Crystal & Symmetry & Case & Method & Result \\
\hline
CaCdPb & P-62m & uniaxially strained by -1% along [1-100] & GGA-PBEsol & average strain perpendicular to the loading direction 0.294 % \\
CrPS4 & - & sheet, -1% in-plane biaxial strain & GGA-PBEsol & mean nearest-neighbour (NN) spacing 2.104 angstrom; thickness d from the bottommost to the topmost atom 3.679 angstrom; shortest center-to-vertex distance in the Cr coordination polyhedron 2.360 angstrom; longest Cr–X distance (X = first-shell neighbor) 2.400 angstrom \\
AsCr4LiO8 & Imm2 & - & r²SCAN & calculated min. direct gap 1.888 eV \\
Ag2Cu7Pt3 & P-4m2 & - & PET-OMat-S (machine-learned potential) & formation energy per atom -0.07 eV/atom \\